Simulation summary

## α-aluminum(III) oxide (space group R-3c), complex formed by Zn on the Al site and Hf on the Al site, charge +1, spin 1/2, about C1 symmetry, nucleus: O with 2 Al at 1.86 to 1.88 Å, 1 Hf at 2.09 Å and 1 Zn at 2.12 Å, 3.99 Å from the atom with the most spin
PBEsol on HSE06 geometries results
remark: HSE06, which gave the structure, may spread the hole too far
isotropic ¹⁷O hyperfine coupling a: -14.3 MHz
axial ¹⁷O hyperfine coupling b (A∥ = a + 2b): -17.7 MHz
quadrupole coupling eQVzz/h of ¹⁷O: 2.81 MHz
net spin on the atom (in its Voronoi cell): 0.110 electrons